Computed values

PET-OMat-S (machine-learned potential) run on Hf2CrSi2 (C2/m) finished: lowest optical-branch frequency at the BZ center (negative for an imaginary mode) = 87.44 cm-1